At the HSE06 level, orthorhombic AgK2P (Cmcm, No. 63) shows a theoretical energy band gap of 1.82 eV. At the HSE06 level, tetragonal ZrNaSbO (P4/nmm, No. 129) shows a theoretical energy band gap of 0.42 eV. According to HSE06, rhombohedral K3As7 (R-3, No. 148) has a theoretical energy band gap of 1.88 eV. According to r²SCAN, tetragonal GaTi (I4_1/amd, No. 141) has a theoretical energy band gap of 0.00 eV. According to HSE06, CsBiTe4 (P4/nbm) has a theoretical energy band gap of 0.08 eV. At the HSE06 level, trigonal CuLaLi2As2 (P3m1, No. 156) shows a theoretical energy band gap of 0.48 eV. According to HSE06, orthorhombic AcSbTe (Pnma, No. 62) has a theoretical energy band gap of 0.76 eV. According to r²SCAN, rhombohedral Ti3Ca5F16 (R-3m, No. 166) has a theoretical energy band gap of 1.79 eV.